| Formula | System | Theory | Remark | NQCC C_Q for ¹⁷O [MHz] |
|---|---|---|---|---|
| amorphous InGaZnO₄ with a low mass density of 5.53 g cm⁻³ | O atom (bonded to 3 In; 2.90 Å from the defect) at interstitial H (charge -1; as H on metal; nearest metals In at 1.9 Å, In at 2.3 Å, Ga at 3.2 Å, In at 3.2 Å and In at 3.3 Å) | HSE06 on r²SCAN geometries | such values missed their lab check; a learned potential made the glass; usually not the lowest form at this charge | 5.63 |